| Compound | System | Theory | Remark | Result |
|---|---|---|---|---|
| bare MgO(100) | C atom (in C3H9Si; bonded to 3 H and Si; one of 3 alike) of reacted SiMe3Cl (split into C3H9Si (on O) and Cl (on Mg)), coverage 0.71 per nm² | r2SCAN ΔSCF on r2SCAN+rVV10 geometries | not checked against measurements; other products may be lower | core-level C 1s binding-energy shift (relative to C bonded to 3 H and Si in gaseous SiMe3Cl) -1.45 eV; initial-state part of the C 1s shift (relative to C bonded to 3 H and Si in gaseous SiMe3Cl) -0.47 eV; final-state (screening) part of the C 1s shift (relative to C bonded to 3 H and Si in gaseous SiMe3Cl) -0.98 eV |
| SiO2 on the polar faces of 4H-SiC | C atom (bonded to 1 F at 1.33 Å and 3 Si at 1.99 to 2.03 Å; bonded to the added F; 0.4 Å into the amorphous SiO2 from the interface at the Si face (0001) of 4H-SiC) at a C dangling bond (backed by three Si, a C adatom over a second-layer C) with added F (charge 0; 1.1 Å into the amorphous SiO2 from the interface at the Si face (0001) of 4H-SiC) in a stack | r2SCAN ΔSCF on HSE06 geometries | atoms' shifts narrowly missed their lab check; one small model of the interface; includes this model's interface dipole | core-level C 1s binding-energy shift (relative to the mean line inside the 4H-SiC without the defect) 2.46 eV |
| α-cristobalite SiO$_{2}$ (101) with silanol number α$_{OH}$ = 4.9 nm⁻² (single silanols) | C atom (in a molecule with no bond to the surface; bonded to 3 H and C) of intact adsorbed EtOH, surface coverage 0.61 nm⁻² | PBEsol ΔSCF on r2SCAN+rVV10 geometries | not checked against measurements | core-level C 1s binding-energy shift (relative to C bonded to 3 H and C in gaseous EtOH) 0.14 eV |
| H-covered Ru(0001) (θ = 1 ML, fcc sites) | C atom (in C9H24NO3Si, which has no bond to the surface; bonded to 2 H, O and C; 4.1 Å above the adsorbate-free surface's top heavy atom; one of 2 alike) of reacted (3-aminopropyl)triethoxysilane (turned into C9H24NO3Si (with H from the slab, with no bond to the surface)), surface coverage 0.63 nm⁻² | RPBE ΔSCF on r2SCAN+rVV10 geometries | not checked against measurements; other products may be lower; the hole is probably overscreened in this small cell | core-level C 1s binding-energy shift (relative to C bonded to 2 H, O and C in gaseous APTES, after adding the adsorbate-free surface's work function) 0.39 eV |